Calculations on NpBr3F in Ima2 with r²SCAN+rVV10 yield an electron effective mass along the a axis of 7.7 m₀, an electron effective mass m_e* along the c direction of 14 m₀ and an electron effective mass along [010] of 16 m₀.
With r²SCAN+rVV10, we obtain for C13H9Cl2N5 in P-1 an electron eff. mass (23° off the (100) normal) of 4.1 m₀, an electron effective mass along a direction 15° from [110] of 4.7 m₀ and an electron effective mass m_e* at 7° from c of 15 m₀.
With r²SCAN+rVV10, we obtain for C6H7BrClN in P-1, triclinic a m_e* (5° from [100]) of 2.7 m₀, an electron effective mass m* along a direction tilted 9° from the reciprocal axis b* of 4.5 m₀ and an electron effective mass along a direction 12° from the reciprocal axis c* of 12 m₀.
With r2SCAN, we obtain for SrPtS3 in Pnma, orthorhombic an electron effective mass along [010] of 0.38 m₀, an electron effective mass m_e* along the c direction of 4.1 m₀ and an electron effective mass along the a axis of 5.7 m₀.
With r2SCAN, we obtain for RuAsSe in P21, monoclinic an electron effective mass along [010] of 0.71 m₀, an electron effective mass along a direction 4° from the reciprocal axis c* of 1.5 m₀ and a m_e* (4° from [100]) of 1.7 m₀.
With r²SCAN+rVV10, we obtain for Ba4SbAsO in I4mm an in-plane (ab) electron effective mass of 0.21 m₀ and an electron effective mass m_e* along the c direction of 0.94 m₀.
With r²SCAN+rVV10, we obtain for Li2CaZrCl8 in P-1, triclinic an electron effective mass m_e* along the c direction of 1.3 m₀ and an electron effective mass m* along a direction tilted 14° from the reciprocal axis b* of 4.2 m₀.
Calculations on double perovskite LiNd2IrO6 with r2SCAN yield an electron effective mass along a direction 15° from the reciprocal axis c* of 2.6 m₀, a m_e* (15° from [100]) of 5.6 m₀ and an electron effective mass along [010] of 15 m₀.
With r²SCAN+rVV10, we obtain for Mg2ZnTe3 in Cc, monoclinic an electron effective mass along a direction 34° from the reciprocal axis c* of 0.18 m₀, a m_e* (34° from [100]) of 0.19 m₀ and an electron effective mass along [010] of 0.19 m₀.
With r²SCAN+rVV10, we obtain for CeYTe3 in Cmcm, orthorhombic an electron effective mass along the a axis of 0.36 m₀, an electron effective mass m_e* along the c direction of 0.80 m₀ and an electron effective mass along [010] of 0.94 m₀.
With r²SCAN+rVV10, we obtain for Cs2MgGeS4 in Fddd, orthorhombic an electron effective mass along [010] of 0.79 m₀, an electron effective mass along the a axis of 0.87 m₀ and an electron effective mass m_e* along the c direction of 1.5 m₀.
Calculations on C14H21NO4 in P-1, triclinic with r²SCAN+rVV10 yield a m_e* (22° from [100]) of 9.0 m₀ and an electron effective mass along a direction 13° from [011] of 23 m₀.
Calculations on lithium chromate(V) in P212121, orthorhombic with r²SCAN+U yield an electron effective mass along the a axis of 14 m₀, an electron effective mass m_e* along the c direction of 25 m₀ and an electron effective mass along [010] of 46 m₀.
With r²SCAN+rVV10, we obtain for Tl3TmBi2Se6 in C2/m, monoclinic an electron effective mass along a direction 14° from [10−1] of 0.19 m₀, an electron effective mass along [010] of 0.33 m₀ and an electron effective mass along a direction 19° from [101] of 0.37 m₀.
With r2SCAN, we obtain for CaPdF6 in R-3m an in-plane (ab) electron effective mass of 2.9 m₀ and an electron effective mass m_e* along the c direction of 1.0 m₀.
With r2SCAN, we obtain for Ba6La2Al4O15 in P2/c, monoclinic an electron eff. mass (2° off the (100) normal) of 0.53 m₀, an electron effective mass along [010] of 0.85 m₀ and an electron effective mass m_e* at 2° from c of 0.90 m₀.
Calculations on diphosphorus trisulfide in P21/c, monoclinic with r²SCAN+rVV10 yield an electron eff. mass (5° off the (100) normal) of 1.0 m₀, an electron effective mass m_e* at 5° from c of 1.9 m₀ and an electron effective mass along [010] of 5.6 m₀.
With r²SCAN+rVV10, we obtain for KTbTeSe in R3m an in-plane (ab) electron effective mass of 0.43 m₀ and an electron effective mass m_e* along the c direction of 0.74 m₀.
With r²SCAN+rVV10, we obtain for FrGaSeS in P-1, triclinic a m_e* (10° from [100]) of 0.37 m₀, an electron effective mass along a direction 16° from [011] of 0.61 m₀ and an electron effective mass along a direction 7° from [01−1] of 2.6 m₀.
With r²SCAN+rVV10, we obtain for Cd2ZnSe3 in Imm2 an electron effective mass along [010] of 0.11 m₀, an electron effective mass along the a axis of 0.11 m₀ and an electron effective mass m_e* along the c direction of 0.11 m₀.
Calculations on C18H18O in P21, monoclinic with r²SCAN+rVV10 yield an electron effective mass along [010] of 3.1 m₀ and an electron effective mass along the a axis of 12 m₀.
Calculations on HgIn4P4S in R3m, rhombohedral with r²SCAN+rVV10 yield an in-plane (ab) electron effective mass of 0.088 m₀ and an electron effective mass m_e* along the c direction of 0.080 m₀.
Calculations on K3PmDy2S6 in C2/m, monoclinic with r²SCAN+rVV10 yield an electron effective mass along [010] of 0.50 m₀, an electron effective mass along the a axis of 0.50 m₀ and an effective mass of electrons along the ab-plane normal of 0.72 m₀.
Calculations on Cs3RbCd2Sn2 in Pm, monoclinic with r2SCAN yield an electron effective mass along [010] of 0.53 m₀, an electron effective mass along a direction 9° from [10−1] of 0.56 m₀ and an electron effective mass along a direction 6° from [101] of 1.0 m₀.